HfZr2Ni4Ge4 [Immm], uniaxially strained by +0.5% along [100] / DFT-r2SCAN / average volume per atom 14.9 Å^3/atom